{"formula": "Hf4 Pd1 Pt1", "sg": "P4/mmm", "case": "+2.4% axial strain in the [001] direction", "xc": "LDA", "remark": "doubtful", "strain energy per atom [meV atom⁻¹]": 3.000}
{"formula": "InAlN2", "sg": "Pmc21", "case": "-0.8% biaxial strain in the (010) plane", "xc": "r2SCAN-L", "strain energy per atom [meV atom⁻¹]": 1.791, "⟨σ∥⟩ (tension positive) [GPa]": -2.522}